First-principles data

Crystal  Symmetry  Case  Method  Remark  Result
GeSi2N4  Pm, No. 6  -2.4% biaxial strain parallel to (100)  PBE+D3(BJ)  doubtful  harmonic mean of the directional hole effective masses 6.589 m_e
ordered SnSe0.5S1.5  -  2D slab  PET-OMat-S (machine-learned potential)  -  lowest zone-center optical phonon frequency (negative if imaginary) 63.65 1/cm